Benchmark for Ti3TlC (Pm-3m)

### Lattice constant a
| source | value | notes |
|---|---|---|
| expt. | 4.209 Å | cubic antiperovskite |
| DFT-r2SCAN | 4.24 Å | calculated |
| DFT-PBEsol | 4.209 Å | calculated |